Calculated properties

When CoRhNb2 (110) [P4/mmm] (5.9 Å thin film) is calculated with DFT (r2SCAN), the mean distance to the nearest neighbour is 2.599 Å, the distance between the film's outermost nuclei is 3.960 Å and the shortest distance between two atoms is 2.559 Å.
We ran hybrid DFT (HSE06) on YO2 (010) [C2/m] (7.4 Å thin film) and found that its mean distance to the nearest neighbour is 1.925 Å, its distance between the film's outermost nuclei is 5.599 Å and its shortest distance between two atoms is 1.442 Å.
When ordered Cd0.5Zn0.5S (100) [P-4m2] (13.8 Å thin film) is calculated with hybrid DFT (HSE06), the mean distance to the nearest neighbour is 2.397 Å, the distance between the film's outermost nuclei is 12.48 Å and the shortest distance between two atoms is 2.287 Å.
When Li2O (001) [P42/mnm] (4.6 Å thin film) is calculated with hybrid DFT (HSE06), the mean distance to the nearest neighbour is 1.782 Å, the distance between the film's outermost nuclei is 2.916 Å and the shortest distance between two atoms is 1.743 Å.
We ran DFT (r2SCAN) on the (010) surface of InAl2NAs2 [Cm] (7.5 Å film) and found that its mean distance to the nearest neighbour is 2.100 Å, its distance between the film's outermost nuclei is 6.584 Å and its shortest distance between two atoms is 1.785 Å.
When the (001) surface of Ir2PtGe4 [C2/m] (16.9 Å film) is calculated with DFT (r2SCAN), the mean distance to the nearest neighbour is 2.423 Å, the distance between the film's outermost nuclei is 14.57 Å and the shortest distance between two atoms is 2.364 Å.
We ran DFT-PBEsol on rock-salt NpAs (001) (5.7 Å thin film) and found that its mean distance to the nearest neighbour is 2.862 Å, its distance between the film's outermost nuclei is 3.372 Å and its shortest distance between two atoms is 2.862 Å.
When a (110)-oriented slab of Fe2Ge (thickness ~11 Å, Mn replacing the outermost Fe atoms) is calculated with DFT-PBEsol, the mean distance to the nearest neighbour is 2.437 Å, the height between the outermost atoms is 9.128 Å and the distance from a replaced site to the nearest atom of the rest of the film is 2.394 Å.
When the (11-20) surface of CoPd [P-6m2] (4.0 Å film) is calculated with DFT (r2SCAN), the mean distance to the nearest neighbour is 2.425 Å, the distance between the film's outermost nuclei is 2.748 Å and the shortest distance between two atoms is 2.252 Å.
When TcCs2Br6 (111) [Fm-3m] (12.1 Å thin film) is calculated with DFT (r2SCAN), the mean distance to the nearest neighbour is 2.789 Å, the distance between the film's outermost nuclei is 9.092 Å and the shortest distance between two atoms is 2.514 Å.
When Al5Fe2Ti (100) [I4/mmm] (3.9 Å thin film) is calculated with DFT (r2SCAN), the mean distance to the nearest neighbour is 2.514 Å, the distance between the film's outermost nuclei is 2.152 Å and the shortest distance between two atoms is 2.414 Å.
We ran DFT (r2SCAN) on ZnSe (010) [Pmmn] (12.3 Å thin film) and found that its mean distance to the nearest neighbour is 2.425 Å, its distance between the film's outermost nuclei is 10.37 Å and its shortest distance between two atoms is 2.389 Å.
We ran DFT (r2SCAN) on Ti3S (010) [Cmcm] (9.2 Å thin film) and found that its mean distance to the nearest neighbour is 2.483 Å, its distance between the film's outermost nuclei is 7.947 Å and its shortest distance between two atoms is 2.434 Å.
When the (100) surface of FeRhPd [P4/nmm] (5.4 Å film) is calculated with DFT-PBEsol, the mean distance to the nearest neighbour is 2.459 Å, the distance between the film's outermost nuclei is 3.952 Å and the shortest distance between two atoms is 2.305 Å.
We ran DFT (r2SCAN) on Ga2CoTi (001) [Cmcm] (12.3 Å thin film) and found that its mean distance to the nearest neighbour is 2.411 Å, its distance between the film's outermost nuclei is 11.69 Å and its shortest distance between two atoms is 2.348 Å.
We ran DFT-PBEsol on a (100)-oriented slab of CoMnBaP2 (thickness ~8 Å, Cu replacing the outermost Mn atoms) and found that its mean distance to the nearest neighbour is 2.357 Å, its height between the outermost atoms is 6.202 Å and its distance from a replaced site to the nearest atom of the rest of the film is 2.163 Å.